Computed values

compound	symmetry	system	method	result
Sn3GeO8	Immm	biaxially strained by -0.8% in the (001) plane	MACE-MPA-0 (machine-learned potential)	volume 11.7 Å³/atom
AgK5As2	R-3m	same cell size and shape as Rb5AgAs2	PET-OMat-S+D3(BJ) (machine-learned potential)	isotropic shear modulus μ (Hill approximation) 5.99 GPa; modulus of elasticity (Hill average) 15.24 GPa; stiffness matrix element C11 20.89 GPa; stiffness matrix element C12 9.75 GPa; stiffness matrix element C13 1.32 GPa; stiffness matrix element C33 33.99 GPa
Ga5Co4Rh	P4/mmm	uniaxially strained by +1% along [001], zero transverse strain	HSE06	net magnetization 0.36 μ_B/atom
HfCuSiAs	P4/nmm	-	SCAN	mean density of states in a window of roughly ±0.2 eV centred on EF 0.164 states/eV per atom